Within DFT (r2SCAN), non-crystalline aluminum scandium oxide (Al0.92Sc0.08O1.5) (remark: a learned potential made the glass) is found to have a total dielectric constant (electronic + ionic) of 9.02.
Within DFT (r2SCAN), non-crystalline Si-Ca-Y-O-N (cation ratio Si:Ca:Y = 62:32:6, N/(N+O) = 0.47) (remark: a learned potential made the glass) is found to have a total dielectric constant (electronic + ionic) of 9.92.
non-crystalline SiNbTiOx (Si:Nb:Ti = 50:34:16) was studied in DFT (r2SCAN) (remark: a learned potential made the glass), where its total dielectric constant (electronic + ionic) equals 9.90.
non-crystalline InSnSiWOx (In:Sn:Si:W = 63:23:8:6) was studied in DFT (r2SCAN) (remark: a learned potential made the glass), where its total dielectric constant (electronic + ionic) equals 13.7.
non-crystalline Si-Al-B-O-N (cation ratio Si:Al:B = 62:22:16, N/(N+O) = 0.62) was studied in DFT (r2SCAN) (remark: a learned potential made the glass), where its total dielectric constant (electronic + ionic) equals 7.63.
non-crystalline TaTiSiOx (Ta:Ti:Si = 51:36:13) was studied in DFT (r2SCAN) (remark: a learned potential made the glass), where its total dielectric constant (electronic + ionic) equals 19.5.
Within DFT (r2SCAN), amorphous Y43Zr43Hf14 oxide (remark: a learned potential made the glass) is found to have a total dielectric constant (electronic + ionic) of 21.8.
Within DFT (r2SCAN), non-crystalline ZnInWSnOx (Zn:In:W:Sn = 38:31:20:11) (remark: a learned potential made the glass) is found to have a total dielectric constant (electronic + ionic) of 16.2.
non-crystalline In–As–Se (5 at.% In, 38 at.% As and 57 at.% Se) was studied in DFT (r2SCAN) (remark: a learned potential made the glass), where its total dielectric constant (electronic + ionic) equals 15.0.
Within DFT (r2SCAN), amorphous Hf93Al7 oxide (remark: a learned potential made the glass) is found to have a total dielectric constant (electronic + ionic) of 19.3.
non-crystalline Si-Al-Ca-O-N (cation ratio Si:Al:Ca = 66:22:12, N/(N+O) = 0.42) was studied in DFT (r2SCAN) (remark: a learned potential made the glass), where its total dielectric constant (electronic + ionic) equals 8.67.
Within DFT (r2SCAN), non-crystalline Ag–Si–Se (21 at.% Ag, 25 at.% Si and 54 at.% Se) (remark: a learned potential made the glass) is found to have a total dielectric constant (electronic + ionic) of 10.5.
Within DFT (r2SCAN), amorphous Ga24Sb18Se58 (remark: a learned potential made the glass) is found to have a total dielectric constant (electronic + ionic) of 17.2.
non-crystalline W-doped In2O3 (20 cation % W) was studied in DFT (r2SCAN) (remark: a learned potential made the glass), where its total dielectric constant (electronic + ionic) equals 14.9.
non-crystalline SiAlPOx (Si:Al:P = 40:30:30) was studied in DFT (r2SCAN) (remark: a learned potential made the glass), where its total dielectric constant (electronic + ionic) equals 4.48.
Within DFT (r2SCAN), non-crystalline SnGaInZnOx (Sn:Ga:In:Zn = 65:16:13:6) (remark: a learned potential made the glass) is found to have a total dielectric constant (electronic + ionic) of 13.5.
amorphous Zr35Hf34Lu31 oxynitride with 49% N was studied in DFT (r2SCAN) (remark: a learned potential made the glass), where its total dielectric constant (electronic + ionic) equals 23.9.
non-crystalline Si0.917N0.083:H (28 at.% H, 2.152 g/cc) was studied in DFT (r2SCAN) (remark: a learned potential made the glass), where its total dielectric constant (electronic + ionic) equals 13.8.
Within DFT (r2SCAN), amorphous Si39C33H28 at 1.916 g/cm³ (remark: a learned potential made the glass) is found to have a total dielectric constant (electronic + ionic) of 6.85.
non-crystalline Hf-Al-Si-O-N (cation ratio Hf:Al:Si = 55:23:22, N/(N+O) = 0.28) was studied in DFT (r2SCAN) (remark: a learned potential made the glass), where its total dielectric constant (electronic + ionic) equals 14.9.
non-crystalline B-Si-O-N (cation ratio B:Si = 50:50, N/(N+O) = 0.22) was studied in DFT (r2SCAN) (remark: a learned potential made the glass), where its total dielectric constant (electronic + ionic) equals 4.22.
Within DFT (r2SCAN), non-crystalline Hf-Y-O-N (cation ratio Hf:Y = 87:13, N/(N+O) = 0.24) (remark: a learned potential made the glass) is found to have a total dielectric constant (electronic + ionic) of 21.3.
amorphous Sn68In32 oxide was studied in DFT (r2SCAN) (remark: a learned potential made the glass), where its total dielectric constant (electronic + ionic) equals 15.8.
amorphous Si34Ga20Te30Se16 was studied in DFT (r2SCAN) (remark: a learned potential made the glass), where its total dielectric constant (electronic + ionic) equals 12.5.
amorphous Al54Hf46 oxynitride with 17% N was studied in DFT (r2SCAN) (remark: a learned potential made the glass), where its total dielectric constant (electronic + ionic) equals 13.9.
amorphous Hf78Mg22 oxide was studied in DFT (r2SCAN) (remark: a learned potential made the glass), where its total dielectric constant (electronic + ionic) equals 17.5.
non-crystalline Al-Hf-Zr-O-N (cation ratio Al:Hf:Zr = 41:36:23, N/(N+O) = 0.4) was studied in DFT (r2SCAN) (remark: a learned potential made the glass), where its total dielectric constant (electronic + ionic) equals 18.5.
amorphous Si55La36Mg9 oxide was studied in DFT (r2SCAN) (remark: a learned potential made the glass), where its total dielectric constant (electronic + ionic) equals 11.6.
non-crystalline InSnSiOx (In:Sn:Si = 49:35:16) was studied in DFT (r2SCAN) (remark: a learned potential made the glass), where its total dielectric constant (electronic + ionic) equals 12.6.
amorphous Y55Si38Al7 oxynitride with 11% N was studied in DFT (r2SCAN) (remark: a learned potential made the glass), where its total dielectric constant (electronic + ionic) equals 12.9.
Within DFT (r2SCAN), non-crystalline ZnHfInOx (Zn:Hf:In = 66:25:9) (remark: a learned potential made the glass) is found to have a total dielectric constant (electronic + ionic) of 16.3.
Within DFT (r2SCAN), non-crystalline hafnium barium oxide (Ba/(Hf+Ba) = 0.2) (remark: a learned potential made the glass) is found to have a total dielectric constant (electronic + ionic) of 17.1.